{"compound": "HfZrO4", "space_group": "P-4m2", "system": "under -1% of biaxial strain in the (001) plane", "method": "PW91", "theoretical widest DOS gap near the Fermi level E_F [eV]": 4.429, "theoretical HOMO-LUMO energy gap ΔE_HL [eV]": 4.429}
{"compound": "Mg3Au", "space_group": "P6_3/mmc, no. 194", "system": "(0001) slab, 12.7 Å film", "method": "EAM (force field)", "γ_surf [J/m2]": 0.36}
{"compound": "Pt2S2SeTe", "space_group": "Pm", "system": "I substituting for Se, 1 in 4", "method": "PBE+D3(BJ)", "ΔE_sub [eV]": 0.72}
{"compound": "PdTeSe", "space_group": "P3m1, no. 156", "system": "(11-20) slab, 7.8 Å film", "method": "r2SCAN", "theoretical band gap [eV]": 0.00}
{"compound": "ordered Mo0.75W0.25SSe", "space_group": "R3m, no. 160", "method": "PBE+D3(BJ)", "theoretical widest DOS gap near the Fermi level E_F [eV]": 0.714, "theoretical HOMO-LUMO energy gap ΔE_HL [eV]": 0.714}
{"compound": "ordered In0.2Al0.2Ga0.6N", "space_group": "P2/m, no. 10", "method": "PBEsol", "Al–neighbour distance averaged over the 6 closest atoms [Å]": 2.096, "Ga–neighbour distance averaged over the 6 closest atoms [Å]": 2.118}
{"compound": "Ag", "system": "(111) film, about 10 Å thick", "method": "PBE", "electron work function [eV]": 4.42}
{"compound": "CdZnSSe", "space_group": "R3m", "system": "neutral S vacancy, 28-atom cell, from the pure elements", "method": "PBEsol", "energy of formation [eV]": 2.43}
{"compound": "LaSH", "space_group": "P4/nmm", "system": "(100) surface, 16.3 Å film", "method": "r2SCAN", "γ_surf [J/m2]": 1.03}
{"compound": "GaB2As3", "space_group": "P3m1, no. 156", "system": "substitutional Cd impurity at the B site (site 1 of 4), 1 in 16", "method": "PET-OMAD-S (machine-learned potential)", "ΔE_sub [eV]": 1.14}
{"compound": "AuCu3", "space_group": "R-3m", "system": "(11-20) surface, 6.7 Å film", "method": "PBEsol", "γ_surf [J/m2]": 1.42}
{"compound": "ordered In0.75Ga0.25P", "space_group": "Cm, no. 8", "system": "(010) slab, 8.2 Å film", "method": "MACE-MPA-0 (machine-learned potential)", "γ_surf [J/m2]": 0.56}
{"compound": "Mo4Ag", "space_group": "Fmmm", "system": "(010) surface, 6.6 Å film", "method": "LDA", "D(E) averaged from about 0.2 eV below to about 0.2 eV above E_F [states/eV per atom]": 0.936}
{"compound": "RbAu4In2", "space_group": "I4/mcm, no. 140", "system": "substitutional Sr impurity at the Rb site, 1 in 4", "method": "r2SCAN", "ΔE_sub [eV]": -1.19}
{"compound": "Pb4SnSe5", "space_group": "I4/mmm, no. 139", "system": "(110) slab, 6.1 Å film", "method": "PBEsol", "γ_surf [J/m2]": 0.19}
{"compound": "SnBiSbTe4", "space_group": "R3m, no. 160", "method": "LDA", "volume per atom [Å³ per atom]": 31.5}
{"compound": "Pd2TeSeS2", "system": "sheet", "method": "PET-OMAD-S (machine-learned potential)", "mixing energy relative to isostructural Pd2TeSe3 and Pd2TeS3 sheets [meV per atom]": -0.519}
{"compound": "ordered ZnS0.25Se0.75", "space_group": "R3m, no. 160", "system": "(11-20) slab, 5.9 Å film", "method": "PBEsol", "ionization energy [eV]": 5.74}
{"compound": "GaAl4P5", "space_group": "I-4", "system": "(100) surface, 8.7 Å film", "method": "HSE06@PBE", "ionization energy [eV]": 5.98}
{"compound": "BiSb5Te9", "space_group": "Cm", "system": "sheet, 1 layer", "method": "r2SCAN+D3(BJ)", "reciprocal of the direction-averaged inverse hole effective mass [m_e]": 0.479}
{"compound": "3R-molybdenum diselenide", "method": "PBE+D3(BJ)", "volume per atom [Å³ per atom]": 19.6}
{"compound": "TiNbO4", "space_group": "I-4m2", "system": "(100) surface, 7.9 Å film", "method": "PBEsol", "remark": "doubtful: it includes the strain energy of another functional's geometry", "γ_surf [J/m2]": 0.67}
{"compound": "MgZnSSe", "space_group": "P3m1", "system": "(11-20) surface, 6.0 Å film", "method": "HSE06@PBE", "ionization energy [eV]": 6.75}
{"compound": "Al9In3S14", "space_group": "Pm", "method": "r2SCAN", "remark": "doubtful: it includes the strain energy of another functional's geometry", "enthalpy of formation [eV/atom]": -0.90}